Simulation summary

We ran DFT (PBEsol) on a (010) slab of Si [C2/m] (7.7 Å film with H-terminated surfaces) and found that its surface formation energy with respect to the bulk and H2 molecules is 0.168 J m⁻².

We ran DFT (PBEsol) on a (110) slab of Ge3 Sn1 [Pmm2] (7.1 Å film with H-terminated surfaces) and found that its surface formation energy with respect to the bulk and H2 molecules is 0.439 J m⁻².

We ran DFT (r2SCAN) on the (001) surface of SiSn [Fmmm] (5.5 Å film, hydrogen-capped) and found that its surface formation energy with respect to the bulk and H2 molecules is 0.821 J m⁻².

When a (100) slab of Ge [P42/mnm] (11.2 Å film with H-terminated surfaces) is calculated with DFT (PBEsol), the surface formation energy with respect to the bulk and H2 molecules is 0.297 J m⁻².

We ran DFT (PBEsol) on a (010) slab of Ge1 Si1 Sn2 [Pm] (6.4 Å film with H-terminated surfaces) and found that its surface formation energy with respect to the bulk and H2 molecules is 0.307 J m⁻².

When the (100) surface of SnGe2 [I-4m2] (4.2 Å film, hydrogen-capped) is calculated with hybrid DFT (HSE06) (remark: doubtful: it includes the strain energy of another functional's geometry), the surface formation energy with respect to the bulk and H2 molecules is 0.327 J m⁻².

When a (110) slab of Ge3 Si2 Sn1 [Cmc21] (7.9 Å film with H-terminated surfaces) is calculated with SevenNet-0 (machine-learned potential), the surface formation energy with respect to the bulk and H2 molecules is 0.108 J m⁻².